formula & symmetry & case & method & remark & defect formation energy [eV] \\
\hline
Au2AgInSb & P3m1 & neutral Sb-on-In antisite, 30-atom cell, from the pure elements & optB88-vdW & doubtful: it includes the strain energy of another functional's geometry & 0.66 \\
TaSn2Se6 & - & neutral Se vacancy (next to 3 Sn) in a sheet, 27-atom cell, from the pure elements & MACE-MPA-0 (machine-learned potential) & - & 0.56 \\
ordered HfS0.5Te1.5 & C2/m, monoclinic & neutral V_S, 36-atom host supercell, chemical potentials taken from the elemental phases & r²SCAN+D3(BJ) & - & 4.21 \\
I6In2KY & R3, rhombohedral & neutral V_I (4-fold site), 30-atom host supercell, chemical potentials taken from the elemental phases & WC & doubtful: it includes the strain energy of another functional's geometry & 3.38 \\
Cs2NaWF6 & Fm-3m & neutral Cs vacancy, 30-atom cell, from the pure elements & r²SCAN & - & 1.27 \\
Ga3AlPSb3 & Pmm2 & neutral Sb-on-Al antisite, 32-atom cell, from the pure elements & GGA-PBEsol & - & 1.48 \\
ordered Sn0.6Ge0.4 & I-4m2, tetragonal & neutral V_Sn (site 1 of 3), Sn-rich environment, 30 atoms per supercell & PET-OMat-S (machine-learned potential) & - & 1.65 \\
Sr4Zn3Ga & Pmm2 & neutral Sr vacancy (next to 2 Ga and 5 Zn), 32-atom cell, from the pure elements & BEEF-vdW & doubtful: it includes the strain energy of another functional's geometry & 1.58 \\
K2P3 & Fddd, orthorhombic & neutral V_K (10-fold site), K-rich environment, 40 atoms per supercell & GGA-PBEsol & - & 2.12 \\
Mg4Zn3 & P6/mmm & neutral Mg vacancy (14-fold site), 42-atom cell, Zn-rich & HSE & doubtful: it includes the strain energy of another functional's geometry & 0.74 \\
B4ScY & P6/mmm, hexagonal & neutral C_i, 24-atom host supercell, chemical potentials taken from the elemental phases & GGA-PBEsol & - & 2.37 \\
GaN8Sc6Y & Pmm2, orthorhombic & neutral N_i, 32-atom host supercell, chemical potentials taken from the elemental phases & optPBE-vdW & doubtful: it includes the strain energy of another functional's geometry & 2.15 \\
TiTaNi2Si2 & Amm2 & neutral Ti vacancy, 24-atom cell, from the pure elements & MACE-MPA-0 (machine-learned potential) & doubtful: it relaxed to a cell whose proportions differ from the given one's by over 8% & 2.01 \\
barium yttrium oxide (BaY2O4) & Cmcm, orthorhombic & neutral H_i, 28-atom host supercell, chemical potentials taken from the elemental phases & HSE & doubtful: it includes the strain energy of another functional's geometry & 2.65 \\
Al2AsGaN2 & P3m1, trigonal & neutral V_N (site 1 of 4), 48-atom host supercell, chemical potentials taken from the elemental phases & r²SCAN & - & 2.76 \\
AlGa2N3 & Pm, monoclinic & neutral V_Ga (site 1 of 4), 48-atom host supercell, chemical potentials taken from the elemental phases & HSE & - & 7.81 \\
Ga5Rh6Sc & C2/m, monoclinic & neutral V_Rh (next to 6 Ga, 6 Rh and 2 Sc), 36-atom host supercell, chemical potentials taken from the elemental phases & HSE & doubtful: it includes the strain energy of another functional's geometry & 1.85 \\
In2NP & Cm, monoclinic & neutral V_In (site 3 of 6), 36-atom host supercell, chemical potentials taken from the elemental phases & r²SCAN & - & 4.81 \\
Ca2O4Ti & Fddd, orthorhombic & neutral Xe_i, 28-atom host supercell, chemical potentials taken from the elemental phases & r²SCAN & - & 4.52 \\
GaLa5Te8 & I-4, tetragonal & neutral V_Te (site 1 of 2), 28-atom host supercell, chemical potentials taken from the elemental phases & HSE & doubtful: it includes the strain energy of another functional's geometry & 3.31 \\
C3Nb5W & P3m1, trigonal & neutral C_i, 36-atom host supercell, chemical potentials taken from the elemental phases & GGA-PBEsol & - & -1.18 \\
F7FrY2 & Cmmm, orthorhombic & neutral V_F (site 2 of 3), 30-atom host supercell, chemical potentials taken from the elemental phases & r²SCAN & - & 6.90 \\
BiI6InNa2 & R3, rhombohedral & neutral V_Na (site 2 of 2), 40-atom host supercell, chemical potentials taken from the elemental phases & GGA-PBEsol & - & 2.48 \\
MgSnO2 & Aem2 & neutral Sn vacancy, 32-atom cell, from the pure elements & r²SCAN+D3(BJ) & - & 0.27 \\